trigonal Zr3Co2NiSi3 (P3m1, no. 156) was studied in MACE-MPA-0 (machine-learned potential), where its enthalpy of formation equals -0.4 eV atom⁻¹.
orthorhombic NiPt3Te4 (Fmmm, no. 69) (+2% equibiaxial strain in (001)) was studied in MACE-MPA-0 (machine-learned potential), where its strain energy E_s equals 4.834 meV atom⁻¹ and its average in-plane stress (σ_xx + σ_yy)/2 (tensile > 0) equals 1.478 GPa.
cubic Ti3GaC (Pm-3m, no. 221) was studied in HSE06, where its ν_VRH equals 0.232, its isotropic aggregate V_P equals 7.799 km s⁻¹, its polycrystalline transverse sound velocity equals 4.606 km s⁻¹ and its θ_D from the mean sound velocity equals 629.3 K.
Within HSE06+D3(BJ), trigonal WMo3S2Se6 (P3m1, no. 156) is found to have a theoretical electronic band gap of 1.2 eV.
Within PBEsol, monoclinic AuAg2Te2 (C2/m, no. 12) (+2.4% equibiaxial strain in (010)) is found to have a lattice constant a of 11.95 angstrom, a b-axis length of 4.885 angstrom, a lattice parameter c of 9.409 angstrom, a D_calc of 9.277 g cm⁻³, an average nearest-neighbor distance of 2.761 angstrom and a shortest Au–X distance (X in the first shell) of 2.732 angstrom.
ScOI (C2/m) (-3% biaxial strain in the (100) plane) was studied in PET-MAD-S 1.6+D3(BJ) (machine-learned potential), where its average volume per atom equals 21 Å3/atom.
triclinic C6H8Ga2O4 (P-1, no. 2) was studied in HSE06+BSE, where its binding energy of the lowest zero-momentum exciton equals 1.032 eV, its energy of the lowest optically active exciton equals 3.475 eV and its index of refraction n at a wavelength of 589 nm accounting for electron-hole attraction equals 1.959.
Within PBEsol, Cd2Ge3O8 (C2/m) (-2.4% uniaxial strain along [100]) (remark: doubtful) is found to have a harmonic mean of the directional hole effective masses of 1.792 m_e.
Within r²SCAN, PtSSe (I212121) (on the lattice of SnSSe) is found to have a theoretical electronic band gap of 0.0 eV.
Within evGW0@r2SCAN, orthorhombic AgCNS is found to have a theoretical smallest direct gap of 4.054 eV.
Within r²SCAN, trigonal Ge3Si2C (P3m1, no. 156) (under +1.5% shear between [11-20] and [0001]) is found to have an average nearest-neighbor distance of 2.192 angstrom, a shortest C–X distance (X in the first shell) of 2.004 angstrom and a d_max from C to its first coordination shell of 2.207 angstrom.
Within PBEsol, monoclinic W5Mo7 (P2/m, no. 10) (remark: doubtful) is found to have a DOS within ~0.4 eV of E_F of 0.557 states/eV per atom.